DFT results

Compound & Symmetry & Method & Electronic DOS in a window of about ±0.4 eV centered on the Fermi energy [states/eV per atom] & Spin polarisation near the Fermi level [%] & max. atomic spin moment ms [μB] \\
\hline
Ca3Fe2O5F2 & I4/mmm & WC & 0.326 & -28.58 & 3.307 \\